First-principles data

1. AlCdZr$_{4}$C$_{2}$ (#187): PBE E$_{form}$ -0.65 eV atom⁻¹
2. NiTiGe$_{2}$Si$_{2}$ (#5): LDA (remark: doubtful: it includes the strain energy of another functional's geometry) E$_{form}$ -0.18 eV atom⁻¹
3. AlInNSb (#156): PBEsol E$_{form}$ 0.01 eV atom⁻¹
4. AlGaNAs (#156): PET-MAD-S 1.6 (machine-learned potential) E$_{form}$ -0.46 eV atom⁻¹
5. AlMn$_{6}$Ge (#123): PET-OMat-S (machine-learned potential) (remark: not the ground state; doubtful: it relaxed to a cell whose proportions differ from the given one's by over 8%) E$_{form}$ -0.13 eV atom⁻¹
6. WSeTe (#187): PBE (remark: doubtful: it includes the strain energy of another functional's geometry) E$_{form}$ -0.21 eV atom⁻¹
7. AlLaGe (#109): vdW-DF-cx E$_{form}$ -0.74 eV atom⁻¹
8. LiAuTe$_{4}$ (#13): PET-MAD-S 1.6 (machine-learned potential) E$_{form}$ -0.31 eV atom⁻¹